Relaxed structures from a DFT study of interstitial H in amorphous In-Hf oxide (In:Hf = 5:1)

They can include metastable forms and reference structures, such as a clean host or a free molecule. Learned potentials proposed many of the starting structures, and made any amorphous part.

A periodic cell (HHf10In50O95, charge +1), relaxed in r2SCAN:
156
Lattice="12.6214 0 0 0 12.6214 0 0 0 12.6214" pbc="T T T"
O 1.964 0.455 0.05
O 4.916 11.509 0.04
O 7.888 0.712 0.083
H 11.416 7.78 0.09
O 6.604 3.573 0.15
O 3.94 8.951 0.234
O 0.592 3.386 0.345
O 12.342 8.061 0.444
In 9.737 12.393 0.374
O 9.615 10.307 0.51
In 2.536 2.443 0.6
In 2.977 10.883 0.643
In 0.611 5.636 0.652
In 5.984 0.462 0.857
O 5.279 6.142 0.894
O 0.913 10.438 0.96
O 8.149 5.634 1.14
In 0.363 12.443 1.179
O 4.546 1.828 1.374
O 3.309 4.316 1.377
O 11.204 0.756 1.52
In 11.376 3.062 1.544
In 9.904 6.736 1.644
In 3.567 7.255 1.575
O 11.41 5.323 1.673
In 5.327 3.928 1.78
O 6.773 10.209 1.845
O 9.315 2.81 1.884
In 6.799 7.23 1.948
O 8.599 8.118 2.413
In 0.116 9.03 2.357
Hf 8.799 10.098 2.394
O 8.941 12.181 2.55
O 2.058 8.289 2.551
O 3.37 11.508 2.62
O 2.091 2.274 2.716
O 1.039 5.338 2.715
In 8.317 4.279 2.84
O 5.214 8.238 2.939
O 10.995 10.252 2.93
O 5.8 12.486 3.047
O 6.953 2.466 3.217
Hf 5.188 10.365 3.248
In 3.938 1.105 3.284
O 6.396 5.201 3.28
Hf 2.656 4.36 3.372
O 0.395 12.521 3.366
O 11.475 7.654 3.501
O 9.721 5.7 3.55
In 10.876 12.414 3.603
O 11.777 3.218 3.687
O 3.556 6.158 3.655
O 4.452 3.219 3.815
In 7.692 0.615 3.862
Hf 11.97 5.667 3.86
In 0.9 1.884 4.424
O 8.966 10.014 4.432
In 1.919 11.265 4.359
O 0.565 9.566 4.5
In 2.233 7.945 4.586
In 5.311 6.78 4.707
O 3.527 9.905 4.652
O 9.652 1.09 4.796
Hf 6.222 3.51 4.846
O 2.698 0.618 4.911
Hf 11.042 9.343 4.932
O 6.207 10.152 4.852
O 1.72 3.768 5.053
O 8.298 3.996 5.084
O 0.808 6.489 5.138
In 10.256 3.05 5.214
O 7.252 7.443 5.235
In 8.945 6.169 5.448
O 10.911 11.347 5.482
O 11.051 5.098 5.643
O 7.45 12.505 5.813
O 5.537 5.051 5.872
Hf 7.747 9.315 5.893
O 12.454 1.138 6.037
O 3.85 7.664 6.025
O 9.744 8.212 6.068
O 5.798 2.484 6.489
In 1.524 5.151 6.615
In 4.391 9.973 6.572
O 1.735 11.212 6.589
In 9.291 12.403 6.755
In 12.376 11.741 6.92
O 4.573 12.046 6.897
In 2.8 0.391 7.11
O 11.896 9.467 7.122
In 6.23 0.607 7.346
O 10.372 2.926 7.307
O 6.191 9.228 7.325
O 9.091 6.08 7.513
O 8.738 10.346 7.539
O 1.935 2.173 7.577
O 3.373 5.089 7.648
In 12.39 2.22 7.841
Hf 5.325 4.257 7.759
In 10.94 5.148 7.774
O 1.531 7.081 7.852
O 0.204 4.332 7.955
Hf 3.728 7.073 8.029
O 10.901 0.138 8.056
In 10.203 8.62 8.242
In 1.13 9.328 8.167
O 5.588 6.374 8.252
O 3.243 9.186 8.266
O 8.156 0.961 8.412
O 7.223 4.184 8.355
In 8.855 2.988 8.828
In 7.547 6.298 8.849
O 4.719 2.737 8.942
O 0.396 11.279 9.031
O 11.29 6.904 9.057
In 6.954 9.931 9.098
O 6.263 11.99 9.106
O 3.035 0.429 9.447
O 8.343 8.27 9.443
In 2.637 2.697 9.464
O 10.527 4.116 9.657
In 0.844 6.427 9.742
In 11.024 11.703 9.841
O 0.401 1.809 9.912
O 3.283 6.919 10.035
O 1.72 4.504 10.238
O 1.057 8.581 10.26
O 10.717 9.652 10.269
Hf 7.65 0.293 10.433
O 5.152 9.749 10.365
In 4.508 11.887 10.418
O 7.824 2.414 10.582
In 1.332 12.51 10.572
O 5.364 5.013 10.712
O 8.287 5.572 10.652
In 3.234 8.847 10.746
In 10.295 5.972 10.769
O 9.627 0.128 10.901
In 5.635 2.913 10.88
In 12.282 3.48 10.976
O 7.63 10.739 11.029
O 2.618 10.848 11.139
O 5.767 0.835 11.216
O 3.518 2.974 11.436
In 3.408 5.208 11.414
O 12.27 5.637 11.36
In 8.959 9.059 11.492
In 12.539 9.648 11.645
O 12.2 11.759 11.675
In 6.799 5.788 12.043
O 10.601 3.071 12.175
O 10.088 7.441 12.257
O 7.162 8.011 12.398
In 5.984 9.715 12.383
In 8.583 2.826 12.527
O 2.338 6.52 12.616

A periodic cell (HHf10In50O95, charge +1), relaxed in HSE06:
156
Lattice="12.6214 0 0 0 12.6214 0 0 0 12.6214" pbc="T T T"
O 2.338 6.477 0.01
O 4.917 11.513 0.037
O 1.937 0.476 0.051
O 7.881 0.709 0.096
H 11.413 7.807 0.099
O 6.606 3.572 0.163
O 3.939 8.951 0.223
O 0.577 3.376 0.342
O 12.325 8.107 0.437
In 9.722 12.385 0.378
O 9.592 10.313 0.505
In 2.534 2.447 0.609
In 0.618 5.585 0.65
In 2.982 10.872 0.642
In 5.974 0.462 0.856
O 5.293 6.168 0.917
O 0.923 10.449 0.973
O 8.114 5.662 1.161
In 0.361 12.44 1.183
O 4.551 1.826 1.378
O 3.318 4.299 1.405
O 11.196 0.734 1.509
In 11.359 3.057 1.55
In 9.887 6.711 1.619
In 3.567 7.247 1.569
O 11.413 5.332 1.668
In 5.324 3.937 1.781
O 6.772 10.172 1.844
O 9.302 2.855 1.874
In 6.797 7.318 1.901
O 8.622 8.115 2.392
In 0.128 9.03 2.359
Hf 8.81 10.091 2.397
O 2.062 8.269 2.552
O 3.373 11.491 2.611
O 8.943 12.169 2.565
O 2.09 2.265 2.718
O 1.031 5.303 2.715
In 8.305 4.297 2.851
O 11 10.244 2.93
O 5.215 8.231 2.953
O 5.801 12.477 3.034
In 3.937 1.102 3.275
O 6.972 2.434 3.251
O 6.375 5.134 3.289
Hf 5.193 10.364 3.253
Hf 2.657 4.346 3.385
O 0.387 12.524 3.366
O 9.722 5.711 3.543
O 11.504 7.659 3.524
O 3.559 6.145 3.65
In 10.879 12.4 3.606
O 11.761 3.189 3.684
O 4.447 3.186 3.831
In 7.698 0.598 3.868
Hf 11.969 5.671 3.858
In 0.894 1.875 4.419
O 8.983 9.984 4.435
In 1.923 11.265 4.36
O 0.586 9.569 4.488
In 2.243 7.932 4.578
In 5.314 6.758 4.696
O 3.544 9.925 4.665
O 9.671 1.078 4.796
Hf 6.22 3.493 4.842
O 6.235 10.161 4.843
O 2.702 0.609 4.892
Hf 11.049 9.336 4.931
O 1.712 3.748 5.061
O 8.308 4 5.075
O 0.833 6.471 5.134
In 10.247 3.043 5.217
O 7.254 7.427 5.232
In 8.949 6.164 5.444
O 10.925 11.339 5.481
O 11.044 5.093 5.634
O 7.461 12.532 5.82
O 5.552 5.044 5.87
Hf 7.747 9.297 5.888
O 3.853 7.658 6.007
O 12.493 1.137 6.066
O 9.755 8.206 6.081
O 5.804 2.488 6.514
In 1.534 5.146 6.61
In 4.392 9.994 6.576
O 1.725 11.243 6.58
In 9.292 12.38 6.751
In 12.374 11.741 6.926
O 4.566 12.063 6.92
In 2.792 0.404 7.088
O 11.906 9.464 7.136
In 6.238 0.608 7.344
O 10.383 2.922 7.311
O 6.184 9.245 7.322
O 9.081 6.057 7.502
O 8.727 10.343 7.521
O 1.957 2.173 7.602
O 3.38 5.106 7.619
In 12.419 2.247 7.833
Hf 5.332 4.265 7.757
In 10.928 5.14 7.765
O 0.194 4.347 7.93
O 1.533 7.082 7.867
Hf 3.724 7.081 8.015
O 10.88 0.089 8.053
In 10.206 8.628 8.238
O 3.23 9.194 8.235
In 1.126 9.329 8.18
O 5.589 6.371 8.262
O 8.154 0.97 8.419
O 7.225 4.186 8.374
In 8.849 2.987 8.822
In 7.55 6.299 8.844
O 4.706 2.786 8.976
O 11.279 6.898 9.047
O 0.401 11.283 9.034
In 6.953 9.941 9.088
O 6.268 12.002 9.108
O 8.345 8.283 9.42
O 3.032 0.439 9.474
In 2.639 2.695 9.484
O 10.51 4.124 9.656
In 0.828 6.425 9.733
In 11.027 11.698 9.847
O 0.388 1.827 9.905
O 3.305 6.95 10.03
O 1.73 4.524 10.212
O 1.061 8.581 10.261
O 10.716 9.654 10.265
Hf 7.651 0.305 10.432
O 5.141 9.78 10.352
In 4.511 11.906 10.418
O 7.827 2.418 10.59
In 1.333 12.511 10.574
O 8.282 5.627 10.66
In 3.241 8.866 10.737
O 5.363 5.019 10.759
In 10.296 5.985 10.754
O 9.622 0.103 10.911
In 5.625 2.924 10.899
In 12.249 3.468 10.982
O 7.624 10.724 11.015
O 2.621 10.854 11.149
O 5.767 0.846 11.217
In 3.398 5.226 11.373
O 12.266 5.621 11.353
O 3.504 2.994 11.451
In 8.96 9.06 11.483
In 12.548 9.653 11.635
O 12.216 11.745 11.661
In 6.8 5.789 12.058
O 10.591 3.047 12.185
O 10.082 7.44 12.248
O 7.15 8.032 12.384
In 5.981 9.732 12.359
In 8.574 2.81 12.533

A periodic cell (HHf10In50O95, charge -1), relaxed in r2SCAN:
156
Lattice="12.6214 0 0 0 12.6214 0 0 0 12.6214" pbc="T T T"
In 8.54 2.614 0.02
O 2.198 6.414 0.005
O 7.934 0.545 0.065
O 6.659 3.592 0.198
H 0.303 8.528 0.161
O 0.494 3.225 0.279
O 9.758 10.537 0.332
In 2.486 2.398 0.505
O 10.946 4.919 0.505
O 4.939 5.892 0.482
In 0.475 5.479 0.62
In 2.91 10.81 0.594
O 5.023 11.175 0.731
In 6.002 0.403 0.87
O 0.925 10.679 1.177
O 4.552 1.827 1.345
O 8.041 5.967 1.255
In 10.154 6.675 1.37
In 3.573 7.278 1.397
O 2.994 4.169 1.545
O 11.416 0.673 1.606
In 11.378 2.946 1.614
In 5.087 3.963 1.604
In 0.753 0.046 1.667
O 9.3 2.936 1.918
O 12.173 7.062 2.109
In 7.188 7.795 2.125
O 9.196 8.309 2.114
O 7.054 10.06 2.061
In 0.213 9.071 2.311
Hf 9.114 10.304 2.278
O 1.868 1.718 2.506
O 2.212 8.425 2.463
O 5.169 8.259 2.625
O 3.258 11.564 2.629
O 0.486 4.647 2.671
O 9.06 12.333 2.702
In 8.239 4.466 2.757
O 11.104 10.113 3.011
O 5.785 12.463 3.049
O 6.17 4.968 3.101
Hf 5.169 10.389 3.053
In 3.877 1.05 3.219
O 6.959 2.332 3.305
O 10.044 5.545 3.264
Hf 2.429 4.518 3.45
O 3.561 6.174 3.452
In 10.821 0.219 3.735
O 11.541 2.353 3.792
O 4.185 3.186 3.827
O 0.303 12.382 3.757
In 7.612 0.494 3.965
Hf 12.009 5.918 3.972
O 7.364 7.326 4.281
O 8.942 10.126 4.345
In 1.913 11.161 4.403
In 0.917 1.736 4.471
In 5.384 6.705 4.484
In 2.381 7.957 4.495
O 0.596 9.371 4.498
Hf 6.045 3.479 4.65
O 3.548 9.876 4.572
O 11.037 7.525 4.718
O 1.277 6.135 4.83
O 6.075 10.182 4.764
O 2.769 0.573 4.93
O 8.271 4.288 4.908
O 1.677 3.563 5.042
Hf 10.898 9.495 5.007
O 9.347 1.232 5.096
In 10.067 3.191 5.178
In 9.065 6.524 5.203
O 11.245 4.922 5.581
O 10.807 11.574 5.552
O 5.641 5.067 5.796
O 4.026 7.631 5.88
O 7.386 12.206 5.912
Hf 7.733 10.06 5.957
O 9.276 8.661 6.27
O 0.346 1.033 6.37
O 5.874 2.503 6.404
In 4.408 10.052 6.471
O 1.745 11.114 6.574
In 1.679 4.817 6.699
In 9.296 0.071 6.907
In 12.374 11.719 6.909
In 2.618 0.532 7.068
O 11.801 9.467 7.076
O 4.439 12.105 7.099
O 6.239 9.351 7.236
O 10.377 2.981 7.315
O 9.16 6.26 7.32
In 6.14 0.678 7.361
O 3.562 5.064 7.539
O 2.069 2.519 7.592
Hf 5.488 4.258 7.697
In 10.866 5.121 7.716
O 1.639 6.969 7.654
O 8.689 10.761 7.779
In 12.41 2.272 7.946
Hf 3.843 7.06 7.892
In 1.123 9.268 7.968
O 11.014 0.342 8.082
O 0.164 4.428 8.05
O 5.723 6.392 8.114
O 3.252 9.157 8.1
In 10.102 8.479 8.201
O 7.404 4.242 8.29
O 8.06 1.078 8.362
O 4.907 2.656 8.906
In 8.868 2.94 8.911
In 7.642 6.302 8.852
O 0.4 11.227 8.938
O 11.257 6.828 9.01
In 6.954 9.973 9.065
O 6.263 12.06 9.088
O 2.844 0.527 9.356
O 8.246 8.295 9.424
In 2.767 2.761 9.512
In 0.871 6.284 9.516
In 10.971 11.559 9.601
O 10.464 4.024 9.776
O 3.55 7.056 9.924
O 0.423 1.86 9.951
O 2.143 4.677 10.018
O 0.992 8.509 10.021
O 10.573 9.578 10.045
In 4.392 11.968 10.089
O 5.074 9.883 10.224
Hf 7.602 0.214 10.494
O 5.576 4.984 10.548
In 3.109 8.946 10.519
O 7.774 2.333 10.646
In 1.194 12.466 10.6
O 9.55 12.619 10.608
O 8.39 5.725 10.729
In 5.688 2.894 10.907
In 10.44 5.948 10.891
In 11.997 3.267 11.102
O 12.461 5.442 11.128
O 7.52 10.693 11.055
O 2.7 10.959 11.059
O 5.618 0.658 11.324
In 3.601 5.409 11.331
O 3.631 3.055 11.492
In 8.915 9.096 11.513
In 12.15 9.312 11.456
O 12.046 11.579 11.479
In 6.829 5.825 12.107
O 10.403 7.708 12.054
O 10.541 2.141 12.182
In 5.853 9.671 12.211
O 7.135 8.08 12.418
O 1.934 0.438 12.558
O 3.814 8.9 12.584
In 10.31 12.553 12.59

A periodic cell (HHf10In50O95, charge -1), relaxed in HSE06:
156
Lattice="12.6214 0 0 0 12.6214 0 0 0 12.6214" pbc="T T T"
In 8.508 2.591 0.01
O 2.204 6.369 0.022
O 7.909 0.537 0.073
O 6.645 3.583 0.179
H 0.295 8.546 0.153
O 0.469 3.227 0.289
O 9.749 10.538 0.338
In 2.474 2.402 0.511
O 10.955 4.932 0.506
O 4.943 5.887 0.492
In 0.464 5.467 0.617
In 2.917 10.751 0.634
O 5.032 11.141 0.723
In 5.984 0.377 0.875
O 0.945 10.68 1.212
O 8.031 5.973 1.261
O 4.561 1.811 1.355
In 10.154 6.68 1.356
In 3.585 7.261 1.394
O 11.416 0.654 1.589
In 11.333 2.917 1.58
In 5.101 3.948 1.591
O 3.026 4.139 1.565
In 0.752 0.05 1.663
O 9.265 2.971 1.876
O 12.163 7.085 2.1
In 7.197 7.807 2.127
O 9.194 8.309 2.08
O 7.08 10.067 2.111
In 0.229 9.072 2.331
Hf 9.146 10.294 2.302
O 2.228 8.415 2.447
O 1.876 1.706 2.509
O 5.184 8.264 2.615
O 3.284 11.558 2.636
O 0.548 4.708 2.673
O 9.106 12.319 2.742
In 8.252 4.488 2.769
O 11.119 10.074 3.032
O 5.799 12.459 3.05
O 6.176 4.916 3.101
Hf 5.207 10.388 3.07
In 3.872 1.043 3.221
O 10.061 5.56 3.249
O 6.989 2.308 3.353
Hf 2.457 4.526 3.453
O 3.586 6.18 3.46
O 11.536 2.389 3.722
O 0.314 12.394 3.746
In 10.855 0.246 3.767
O 4.195 3.154 3.848
Hf 12.006 5.932 3.947
In 7.644 0.482 3.958
O 7.376 7.273 4.26
O 8.962 10.082 4.362
In 1.923 11.184 4.404
In 0.927 1.773 4.47
In 5.402 6.681 4.489
In 2.413 7.983 4.476
O 0.637 9.38 4.5
O 3.548 9.892 4.588
Hf 6.045 3.452 4.656
O 11.026 7.514 4.744
O 1.277 6.194 4.826
O 6.09 10.158 4.792
O 2.75 0.591 4.939
O 8.325 4.295 4.901
Hf 10.915 9.489 5.035
O 9.383 1.239 5.105
O 1.694 3.6 5.055
In 10.109 3.187 5.185
In 9.073 6.506 5.207
O 11.281 4.917 5.573
O 10.804 11.559 5.563
O 5.663 5.053 5.793
O 4.049 7.634 5.873
O 7.421 12.212 5.889
Hf 7.765 10.07 5.98
O 0.037 1.152 6.224
O 9.298 8.676 6.314
O 5.865 2.489 6.429
In 4.46 10.005 6.454
In 1.614 4.953 6.634
O 1.713 11.21 6.569
In 9.315 0.091 6.909
In 12.368 11.805 6.896
O 4.506 12.07 7.027
In 2.713 0.466 7.086
O 11.819 9.479 7.094
In 6.184 0.647 7.337
O 10.35 3.014 7.332
O 9.154 6.24 7.315
O 6.272 9.341 7.253
O 3.524 5.069 7.47
O 2.003 2.335 7.605
Hf 5.458 4.263 7.692
In 10.866 5.112 7.71
O 1.616 6.977 7.666
O 8.666 10.802 7.783
In 12.414 2.282 7.926
Hf 3.809 7.052 7.886
O 0.177 4.424 8.013
In 1.107 9.316 7.987
O 11.002 0.337 8.111
O 5.689 6.377 8.132
O 3.224 9.163 8.054
In 10.119 8.464 8.22
O 7.368 4.252 8.31
O 8.067 1.087 8.353
In 7.627 6.313 8.838
O 4.844 2.713 8.926
In 8.84 2.961 8.905
O 0.406 11.261 8.928
O 11.252 6.807 9.004
In 6.965 9.989 9.068
O 6.25 12.078 9.102
O 2.883 0.49 9.39
O 8.249 8.302 9.412
In 2.728 2.75 9.495
In 0.865 6.274 9.517
In 10.977 11.557 9.607
O 10.444 4.02 9.791
O 0.412 1.874 9.949
O 3.526 7.07 9.916
O 2.163 4.684 9.979
O 0.99 8.52 10.014
O 10.576 9.581 10.042
O 5.061 9.886 10.216
In 4.406 11.964 10.161
Hf 7.598 0.218 10.505
In 3.099 8.952 10.518
O 7.748 2.328 10.635
O 5.559 4.992 10.589
In 1.207 12.465 10.607
O 9.541 12.591 10.623
O 8.374 5.758 10.718
In 5.654 2.904 10.906
In 10.43 5.938 10.882
In 11.976 3.254 11.106
O 12.454 5.427 11.114
O 7.507 10.678 11.051
O 2.701 10.949 11.108
O 5.615 0.662 11.341
In 3.592 5.405 11.321
In 12.146 9.309 11.445
O 3.596 3.05 11.488
In 8.91 9.096 11.521
O 12.054 11.566 11.469
O 10.391 7.698 12.032
In 6.829 5.823 12.115
O 10.517 2.134 12.181
In 5.836 9.644 12.188
O 7.133 8.09 12.421
O 1.895 0.468 12.554
O 3.81 8.874 12.572
In 10.322 12.533 12.584

A periodic cell (HHf10In50O95, charge +1), relaxed in r2SCAN:
156
Lattice="12.6214 0 0 0 12.6214 0 0 0 12.6214" pbc="T T T"
O 1.896 0.422 0.037
O 4.904 11.506 0.044
O 7.917 0.69 0.067
O 6.644 3.617 0.144
O 2.26 6.565 0.088
O 3.918 8.906 0.202
In 9.785 12.374 0.309
O 0.572 3.383 0.357
O 9.694 10.277 0.452
In 2.517 2.41 0.569
In 2.962 10.836 0.634
In 0.443 5.616 0.7
In 5.994 0.465 0.831
O 5.326 6.172 0.91
O 12.223 7.79 0.853
O 0.921 10.305 0.95
O 8.317 5.727 1.025
In 0.323 12.281 1.143
O 3.291 4.398 1.225
O 4.558 1.86 1.325
In 10.149 6.914 1.388
O 11.225 0.694 1.519
In 11.38 2.953 1.565
In 5.333 3.975 1.738
O 11.298 5.197 1.744
In 3.698 7.312 1.699
O 6.826 10.197 1.786
O 9.308 2.809 1.916
In 6.929 7.227 1.956
O 8.752 8.13 2.286
Hf 8.852 10.109 2.368
In 0.212 9.002 2.459
O 8.977 12.174 2.54
O 3.387 11.515 2.587
O 2.137 2.335 2.673
O 1.021 5.403 2.707
O 2.202 8.353 2.654
In 8.458 4.424 2.761
O 11.057 10.25 2.931
O 5.324 8.243 2.954
O 5.822 12.506 2.991
In 4.001 1.164 3.245
O 6.961 2.443 3.203
O 6.519 5.244 3.215
Hf 5.24 10.4 3.224
Hf 2.643 4.386 3.308
O 0.445 12.508 3.341
O 9.753 5.86 3.563
O 3.621 6.144 3.628
In 10.921 12.386 3.605
O 11.81 3.112 3.688
O 4.495 3.324 3.705
O 11.569 7.691 3.723
In 7.726 0.62 3.84
Hf 11.936 5.705 3.883
In 2.009 11.291 4.331
In 0.923 1.861 4.372
O 9.038 9.955 4.407
O 0.648 9.599 4.559
In 2.198 7.952 4.683
O 3.657 9.96 4.675
O 6.38 10.278 4.718
O 9.703 1.071 4.793
Hf 6.296 3.563 4.76
In 5.297 6.848 4.751
O 2.768 0.683 4.853
O 1.792 3.733 4.999
O 8.348 4.029 5.026
Hf 11.045 9.333 4.966
In 10.264 3.035 5.189
O 0.867 6.408 5.183
O 7.234 7.497 5.26
In 8.926 6.218 5.432
O 10.955 11.353 5.502
O 11.103 5.033 5.631
O 5.548 5.08 5.823
O 7.497 12.556 5.807
Hf 7.727 9.388 5.873
O 12.601 1.091 6.07
O 3.79 7.673 6.085
O 9.716 8.223 6.113
O 5.809 2.522 6.403
O 1.864 11.281 6.545
In 1.531 5.021 6.613
In 4.202 10.077 6.686
In 9.347 12.437 6.753
In 12.471 11.676 6.908
O 4.565 12.137 6.924
In 2.798 0.516 7.052
O 11.898 9.435 7.13
O 6.09 9.357 7.233
In 6.255 0.656 7.312
O 10.39 2.902 7.295
O 9.069 6.003 7.48
O 8.704 10.399 7.515
O 1.952 2.291 7.588
Hf 5.309 4.229 7.686
O 3.352 5.068 7.659
In 10.931 5.109 7.743
In 12.387 2.17 7.862
O 1.494 7.047 7.92
O 10.985 0.119 8.048
O 0.206 4.341 8.037
Hf 3.674 7.035 8.076
O 5.545 6.359 8.226
In 10.141 8.624 8.215
O 7.184 4.166 8.346
O 8.183 0.983 8.393
In 0.972 9.168 8.376
O 3.126 9.16 8.359
In 8.846 3.002 8.817
In 7.506 6.294 8.792
O 4.73 2.725 8.915
O 11.282 6.885 8.989
In 6.905 9.986 9.021
O 0.425 11.194 9.011
O 6.257 12.048 9.087
O 8.235 8.281 9.334
O 2.976 0.44 9.455
In 2.643 2.65 9.511
O 10.511 4.095 9.666
In 0.779 6.273 9.718
In 11.059 11.652 9.829
O 0.388 1.756 9.926
O 3.274 6.911 10.122
O 10.612 9.634 10.141
O 1.742 4.474 10.336
O 5.162 9.784 10.328
Hf 7.668 0.302 10.411
In 4.507 11.948 10.41
O 0.933 8.431 10.499
O 7.833 2.423 10.581
O 8.269 5.591 10.587
In 1.297 12.397 10.596
In 10.268 6.005 10.682
In 3.241 8.912 10.655
O 9.64 0.102 10.844
In 5.673 2.933 10.844
O 5.36 5.026 10.752
In 12.225 3.399 11.004
O 7.595 10.771 10.993
O 2.69 10.871 11.119
O 5.784 0.853 11.222
O 3.557 2.924 11.434
O 12.203 5.565 11.375
In 8.84 9.091 11.397
In 3.426 5.155 11.486
O 12.142 11.544 11.698
In 12.06 9.236 11.857
In 6.835 5.813 12.03
O 10.172 7.626 11.975
O 10.606 2.84 12.189
H 1.944 7.339 12.216
O 7.145 8.022 12.355
In 5.955 9.717 12.368
In 8.581 2.791 12.552

A periodic cell (HHf10In50O95, charge +1), relaxed in HSE06:
156
Lattice="12.6214 0 0 0 12.6214 0 0 0 12.6214" pbc="T T T"
O 1.853 0.451 0.029
O 4.903 11.51 0.03
O 7.907 0.683 0.086
O 2.258 6.542 0.079
O 6.647 3.627 0.157
O 3.927 8.903 0.199
In 9.761 12.353 0.323
O 0.549 3.386 0.353
O 9.655 10.276 0.465
In 2.507 2.424 0.569
In 2.968 10.816 0.63
In 0.434 5.602 0.696
In 5.979 0.463 0.829
O 12.216 7.809 0.845
O 5.338 6.196 0.923
O 8.308 5.766 1.028
O 0.938 10.321 0.983
In 0.32 12.279 1.148
O 3.294 4.393 1.249
O 4.56 1.863 1.318
In 10.149 6.928 1.358
O 11.21 0.669 1.506
In 11.356 2.95 1.568
In 5.323 3.995 1.731
O 11.286 5.215 1.742
In 3.703 7.31 1.703
O 6.822 10.163 1.763
O 9.286 2.853 1.919
In 6.925 7.283 1.923
O 8.763 8.123 2.286
Hf 8.841 10.099 2.385
In 0.221 9.001 2.458
O 3.38 11.488 2.567
O 8.972 12.156 2.571
O 2.133 2.327 2.66
O 1.006 5.379 2.702
O 2.201 8.32 2.669
In 8.47 4.476 2.755
O 11.068 10.239 2.938
O 5.325 8.231 2.969
O 5.807 12.492 2.973
In 4.011 1.179 3.229
O 6.519 5.188 3.196
Hf 5.246 10.403 3.229
O 6.956 2.367 3.262
Hf 2.639 4.373 3.303
O 0.434 12.506 3.344
O 9.76 5.888 3.578
O 3.624 6.127 3.622
In 10.919 12.362 3.611
O 11.788 3.063 3.678
O 4.494 3.311 3.699
O 11.616 7.692 3.749
In 7.715 0.571 3.872
Hf 11.927 5.702 3.884
In 0.908 1.84 4.348
In 2.028 11.282 4.318
O 9.08 9.925 4.421
O 0.69 9.59 4.555
O 6.482 10.297 4.649
Hf 6.304 3.554 4.742
In 2.164 7.897 4.683
O 3.731 10.041 4.701
O 2.774 0.679 4.812
O 9.72 1.045 4.814
In 5.284 6.847 4.756
O 1.791 3.687 4.99
O 8.357 4.037 5.001
Hf 11.059 9.328 4.976
In 10.243 3.021 5.187
O 0.878 6.347 5.197
O 7.223 7.492 5.272
In 8.915 6.222 5.434
O 10.987 11.346 5.509
O 11.097 5.002 5.619
O 5.561 5.082 5.813
O 7.504 12.567 5.842
Hf 7.734 9.382 5.871
O 0.062 1.08 6.115
O 3.764 7.68 6.058
O 9.726 8.214 6.129
O 5.82 2.538 6.42
O 1.877 11.315 6.529
In 1.547 4.954 6.607
In 4.174 10.146 6.717
In 9.357 12.422 6.763
In 12.486 11.669 6.923
In 2.771 0.569 6.985
O 4.539 12.2 6.977
O 11.913 9.429 7.147
O 6.077 9.425 7.207
In 6.259 0.674 7.324
O 10.395 2.888 7.295
O 9.055 5.977 7.467
O 8.709 10.399 7.505
O 1.971 2.317 7.617
O 3.359 5.086 7.622
Hf 5.319 4.241 7.678
In 10.914 5.095 7.724
In 12.396 2.183 7.868
O 1.496 7.059 7.94
O 0.19 4.35 8.02
O 10.981 0.082 8.053
Hf 3.661 7.047 8.054
O 5.543 6.368 8.219
In 10.142 8.633 8.213
O 3.118 9.176 8.345
O 8.184 0.993 8.41
O 7.186 4.172 8.36
In 0.967 9.158 8.402
In 8.837 3.003 8.819
In 7.504 6.3 8.782
O 4.724 2.778 8.945
O 11.264 6.869 8.974
In 6.902 10 9.008
O 0.432 11.19 9.018
O 6.262 12.062 9.096
O 8.227 8.294 9.306
O 2.969 0.463 9.516
In 2.653 2.644 9.537
O 10.493 4.095 9.659
In 0.746 6.25 9.69
In 11.063 11.644 9.84
O 0.359 1.771 9.923
O 3.316 6.945 10.108
O 10.61 9.631 10.135
O 1.761 4.498 10.303
O 5.16 9.812 10.317
Hf 7.67 0.311 10.418
In 4.508 11.967 10.416
O 0.927 8.411 10.496
O 7.834 2.428 10.595
O 8.263 5.644 10.585
In 3.26 8.924 10.648
In 1.299 12.387 10.606
In 10.264 6.005 10.664
O 5.367 5.034 10.79
O 9.641 0.078 10.865
In 5.67 2.947 10.861
In 12.185 3.382 11.015
O 7.598 10.761 10.976
O 2.692 10.863 11.129
O 5.787 0.868 11.224
In 3.421 5.179 11.437
O 12.192 5.544 11.364
In 8.839 9.091 11.386
O 3.549 2.957 11.452
O 12.159 11.493 11.689
In 12.07 9.221 11.836
In 6.841 5.821 12.038
O 10.172 7.628 11.955
O 10.581 2.845 12.206
H 1.948 7.307 12.196
O 7.141 8.037 12.34
In 5.958 9.73 12.35
In 8.563 2.772 12.57
